DFT results

compound & symmetry & system & theory & remark & shortest Na nearest-neighbour distance [angstrom] & distance from Na to its farthest first-shell neighbor [angstrom] \\
\hline
NaMnBi & P4/nmm, No. 129 & -1.5% biaxial strain in the (110) plane & DFT (r2SCAN) & doubtful & 3.238 & 3.413 \\
sodium tetrahydroxyborate (NaH4BO4) & P21/c, No. 14 & - & PBE+D3(BJ) & - & 2.292 & 2.495 \\